Calculated properties

Task: estimate the PBE+D3(BJ) result for an ultrathin sheet of 1T-hafnium(IV) sulfide (thickness of 5 layers).
Answer: cleavage energy 0.4 J/m²

Task: estimate the DFT (r2SCAN) result for the (101) surface of Hf2N2O (I4/mmm) (7.4 Å film).
Answer: mean nearest-neighbour distance 1.993 Å, slab thickness between the outermost nuclei 5.570 Å and shortest interatomic contact 1.940 Å

Task: estimate the rSCAN result for Ge2PBr (#31) (remark: doubtful).
Answer: CBM effective mass 0.42 m₀

Q: What does hybrid DFT (HSE06) give for an ultrathin sheet of Sn2TiZrS8?
A: The ionisation energy is 7.1 eV.